Computed values

compound  system  functional  remark  standard Gibbs energy change at 25 °C [kJ mol⁻¹]
aqueous conversion of [Zn(SO4)(OH)(H2O)4]⁻ (octahedral, singlet, ligand bound by 1 sulfuryl O) to [Zn(SO4)(OH)(H2O)3]⁻ (trigonal bipyramidal, singlet, ligand bound by 1 sulfuryl O)  balanced by liquid water; ligand, in any protonation state: sulfate  PBE0-D3(BJ)/SMD//B3LYP-D4 with no outer waters  not checked against measurements  -13.8
the aqueous conversion of [SnF3(OH)(H2O)2] (octahedral, singlet) to [SnF3(OH)(H2O)3] (pentagonal bipyramidal, singlet)  balanced by liquid water  ωB97M-V/SMD//B3LYP-D4 with no outer waters  not checked against measurements  28.1
aqueous conversion of [Ti(C4H5NO4)(OH)2(H2O)] (distorted octahedral, singlet, ligand bound by 1 amine N and 2 carboxyl O) to [TiO(C4H5NO4)(H2O)3] (pentagonal bipyramidal, singlet, ligand bound by 1 amine N and 2 carboxyl O)  balanced by liquid water; ligand, in any protonation state: iminodiacetate  ωB97M-V/SMD//B3LYP-D4 with no outer waters  not checked against measurements  14.0
aqueous conversion of [Cu(C3H4N2)(OH)] (linear, singlet, ligand bound by 1 ring N, protonated at ring N) to [Cu(C3H3N2)(H2O)2] (T-shaped, singlet, ligand bound by 1 ring N)  balanced by liquid water; ligand, in any protonation state: imidazole  r2SCAN-D4/SMD//B3LYP-D4 with no outer waters  not checked against measurements  38.8
aqueous conversion of [Cu(C4H4O5)(H2O)5] (octahedral, doublet, ligand bound by 1 carboxyl O, protonated at alcohol O) to [Cu(C4H4O5)(H2O)2] (square pyramidal, doublet, ligand bound by 1 alcohol OH and 2 carboxyl O, protonated at coordinated alcohol O)  balanced by liquid water; ligand, in any protonation state: L-malate  r2SCAN-D4/SMD//B3LYP-D4 with no outer waters  not checked against measurements  -11.0
aqueous conversion of [Cu(NO2)(H2O)3] (roughly tetrahedral, singlet, ligand bound by 1 N) to [Cu(NO2)(H2O)2] (T-shaped, singlet, ligand bound by 1 N)  balanced by liquid water; ligand, in any protonation state: nitrite  PBE0-D3(BJ)/SMD//B3LYP-D4 with no outer waters  not checked against measurements  -3.2
aqueous conversion of [Fe(C6H5O2)(H2O)4]²⁺ (octahedral, sextet, ligand bound by 1 phenolic O and 1 phenolic OH, protonated at coordinated phenolic O) to [Fe(C6H5O2)(H2O)5]²⁺ (octahedral, sextet, ligand bound by 1 phenolic O, protonated at phenolic O)  balanced by liquid water; ligand, in any protonation state: catecholate  ωB97M-V/SMD//B3LYP-D4 with no outer waters  not checked against measurements; a ligand is largely a radical, so the oxidation state is only formal  11.5
aqueous conversion of [SiO(C2H5O2)(OH)2]⁻ (tetrahedral, singlet, ligand bound by 1 alcohol O, protonated at alcohol O) to [Si(C2H5O2)(OH)4]⁻ (trigonal bipyramidal, singlet, ligand bound by 1 alcohol O, protonated at alcohol O)  balanced by liquid water; ligand, in any protonation state: ethylene glycol  LC-ωPBE-D3(BJ)/SMD//B3LYP-D4 with no outer waters  not checked against measurements  24.8
aqueous conversion of [MoF6(H2O)] (capped trigonal prismatic, singlet) to [MoF6] (octahedral, singlet)  liquid water as the balancing species  r2SCAN-D4/SMD//B3LYP-D4 with no outer waters  not checked against measurements  0.5
aqueous conversion of [Al(OH)3(H2O)2] (trigonal bipyramidal, singlet) to [Al(OH)3(H2O)] (tetrahedral, singlet)  liquid water as the balancing species  ωB97M-V/SMD//B3LYP-D4 with 12 explicit outer waters and a learned potential's vibrations  not checked against measurements; unsure by about 10 kJ/mol  6.0
aqueous conversion of [MnCl(OH)(H2O)4] (octahedral, sextet) to [MnCl(OH)(H2O)3] (trigonal bipyramidal, sextet)  liquid water as the balancing species  LC-ωPBE-D3(BJ)/SMD//B3LYP-D4 with no outer waters  not checked against measurements; a structure keeps a stray imaginary mode  -20.7
aqueous conversion of [Co(C4H4O6)(H2O)3] (octahedral, quartet, ligand bound by 1 alcohol OH and 2 carboxyl O, protonated at alcohol O and coordinated alcohol O) to [Co(C4H4O6)(H2O)4] (octahedral, quartet, ligand bound by 2 carboxyl O, protonated at alcohol O ×2)  balanced by liquid water; ligand, in any protonation state: L-tartrate  r2SCAN-D4/SMD//B3LYP-D4 with no outer waters  not checked against measurements  3.2
aqueous conversion of [ZrF3(H2O)5]⁺ (distorted square antiprismatic, singlet) to [ZrF3(H2O)3]⁺ (octahedral, singlet)  liquid water as the balancing species  r2SCAN-D4/SMD//B3LYP-D4 with no outer waters  not checked against measurements  -6.5
aqueous conversion of [Hf(C2H5O7P2)(OH)(H2O)3] (pentagonal bipyramidal, singlet, ligand bound by 3 phosphoryl O, protonated at alcohol O and phosphoryl O) to [Hf(C2H5O7P2)(OH)(H2O)4] (dodecahedral, singlet, ligand bound by 3 phosphoryl O, protonated at alcohol O and phosphoryl O)  balanced by liquid water; ligand, in any protonation state: 1-hydroxyethane-1,1-diphosphonate  r2SCAN-D4/SMD//B3LYP-D4 with no outer waters  not checked against measurements  3.6
aqueous conversion of [Cu(C3H10N2)(H2O)3]²⁺ (square pyramidal, doublet, ligand bound by 2 amine N) to [Cu(C3H10N2)(H2O)4]²⁺ (octahedral, doublet, ligand bound by 2 amine N)  balanced by liquid water; ligand, in any protonation state: 1,3-diaminopropane  LC-ωPBE-D3(BJ)/SMD//B3LYP-D4 with no outer waters  not checked against measurements; a structure keeps a stray imaginary mode  4.9
aqueous conversion of [Cu(C4H3O6)(H2O)3]⁻ (square pyramidal, doublet, ligand bound by 1 alcohol O and 1 carboxyl O, protonated at alcohol O) to [Cu(C4H3O6)(H2O)2]⁻ (square planar, doublet, ligand bound by 1 alcohol O and 1 carboxyl O, protonated at alcohol O)  balanced by liquid water; ligand, in any protonation state: L-tartrate  LC-ωPBE-D3(BJ)/SMD//B3LYP-D4 with no outer waters  not checked against measurements  -6.6
aqueous conversion of [Cu(C6H4N3)(H2O)] (linear, singlet, ligand bound by 1 ring N) to [Cu(C6H5N3)(OH)] (linear, singlet, ligand bound by 1 ring N, protonated at ring N)  balanced by liquid water; ligand, in any protonation state: benzotriazole  ωB97M-V/SMD//B3LYP-D4 with no outer waters  not checked against measurements  13.5
aqueous conversion of [PbF(H2O)3]⁺ (distorted seesaw, singlet) to [PbF(H2O)4]⁺ (square pyramidal, singlet)  liquid water as the balancing species  LC-ωPBE-D3(BJ)/SMD//B3LYP-D4 with no outer waters  not checked against measurements  11.7
aqueous conversion of [V(OH)3(H2O)3] (octahedral, triplet) to [V(OH)3(H2O)2] (trigonal bipyramidal, triplet)  liquid water as the balancing species  PBE0-D3(BJ)/SMD//B3LYP-D4 with no outer waters  not checked against measurements  -23.1
aqueous conversion of [Ta(C5H7O2)(OH)4] (octahedral, singlet, ligand bound by 2 carbonyl O) to [Ta(C5H7O2)(OH)4(H2O)] (pentagonal bipyramidal, singlet, ligand bound by 2 carbonyl O)  balanced by liquid water; ligand, in any protonation state: acetylacetonate  LC-ωPBE-D3(BJ)/SMD//B3LYP-D4 with no outer waters  not checked against measurements  40.8
the aqueous conversion of [Cu(NO3)(OH)(H2O)3] (square pyramidal, doublet, ligand bound by 1 O) to [Cu(NO3)(OH)(H2O)2] (square planar, doublet, ligand bound by 1 O)  balanced by liquid water; ligand, in any protonation state: nitrate  LC-ωPBE-D3(BJ)/SMD//B3LYP-D4 with no outer waters  not checked against measurements  -0.3
aqueous conversion of [Ge(H2PO4)(OH)3(H2O)] (trigonal bipyramidal, singlet, ligand bound by 1 phosphoryl O, protonated at phosphoryl O ×2) to [Ge(H2PO4)(OH)3(H2O)2] (octahedral, singlet, ligand bound by 1 phosphoryl O, protonated at phosphoryl O ×2)  balanced by liquid water; ligand, in any protonation state: phosphate  LC-ωPBE-D3(BJ)/SMD//B3LYP-D4 with no outer waters  not checked against measurements  32.5
aqueous conversion of [Cu(NO3)(OH)(H2O)3] (square pyramidal, doublet, ligand bound by 1 O) to [Cu(NO3)(OH)(H2O)4] (octahedral, doublet, ligand bound by 1 O)  balanced by liquid water; ligand, in any protonation state: nitrate  r2SCAN-D4/SMD//B3LYP-D4 with no outer waters  not checked against measurements  8.5
aqueous conversion of [WO2(HPO4)(OH)2(H2O)]²⁻ (distorted octahedral, singlet, ligand bound by 1 phosphoryl O, protonated at phosphoryl O) to [WO2(PO4)(OH)(H2O)]²⁻ (octahedral, singlet, ligand bound by 2 phosphoryl O)  balanced by liquid water; ligand, in any protonation state: phosphate  r2SCAN-D4/SMD//B3LYP-D4 with no outer waters  not checked against measurements  -1.0
the aqueous conversion of [As(C2H4NO2)(OH)5]⁻ (octahedral, singlet, ligand bound by 1 amine N) to [AsO2(C2H4NO2)(OH)]⁻ (tetrahedral, singlet, ligand bound by 1 amine N)  balanced by liquid water; ligand, in any protonation state: glycinate  ωB97M-V/SMD//B3LYP-D4 with no outer waters  not checked against measurements  -1.7
the aqueous conversion of [Ce(SO4)(OH)(H2O)6] (dodecahedral, doublet, ligand bound by 1 sulfuryl O) to [Ce(SO4)(OH)(H2O)4] (octahedral, doublet, ligand bound by 1 sulfuryl O)  balanced by liquid water; ligand, in any protonation state: sulfate  LC-ωPBE-D3(BJ)/SMD//B3LYP-D4 with no outer waters  not checked against measurements  -4.4
aqueous conversion of [Ge(OH)3(H2O)2]⁺ (trigonal bipyramidal, singlet) to [Ge(OH)3(H2O)3]⁺ (octahedral, singlet)  liquid water as the balancing species  PBE0-D3(BJ)/SMD//B3LYP-D4 with no outer waters  not checked against measurements  23.7
aqueous conversion of [LaF(OH)(H2O)6]⁺ (distorted dodecahedral, singlet) to [LaF(OH)(H2O)4]⁺ (octahedral, singlet)  liquid water as the balancing species  PBE0-D3(BJ)/SMD//B3LYP-D4 with no outer waters  not checked against measurements  -14.8
the aqueous conversion of [Sb(NH2OH)(OH)3] (seesaw, singlet, ligand bound by 1 amine N, protonated at O on N) to [Sb(NH2O)(OH)2(H2O)] (seesaw, singlet, ligand bound by 1 O on N)  balanced by liquid water; ligand, in any protonation state: hydroxylamine  r2SCAN-D4/SMD//B3LYP-D4 with no outer waters  not checked against measurements  5.3
aqueous conversion of [Zn(C2H2N3)(H2O)5]⁺ (octahedral, singlet, ligand bound by 1 ring N) to [Zn(C2H3N3)(OH)(H2O)2]⁺ (tetrahedral, singlet, ligand bound by 1 ring N, protonated at ring N)  balanced by liquid water; ligand, in any protonation state: 1,2,4-triazole  r2SCAN-D4/SMD//B3LYP-D4 with no outer waters  not checked against measurements  11.0
aqueous conversion of [Fe(CH2N5)(H2O)5]⁺ (octahedral, quintet, ligand bound by 1 ring N) to [Fe(CH2N5)(H2O)4]⁺ (trigonal bipyramidal, quintet, ligand bound by 1 ring N)  balanced by liquid water; ligand, in any protonation state: 5-aminotetrazolate  LC-ωPBE-D3(BJ)/SMD//B3LYP-D4 with no outer waters  not checked against measurements  5.5
aqueous conversion of [Cu(C4H4O4)(H2O)5] (octahedral, doublet, ligand bound by 1 carboxyl O) to [Cu(C4H4O4)(H2O)2] (square planar, doublet, ligand bound by 2 carboxyl O)  balanced by liquid water; ligand, in any protonation state: succinate  LC-ωPBE-D3(BJ)/SMD//B3LYP-D4 with no outer waters  not checked against measurements  -19.5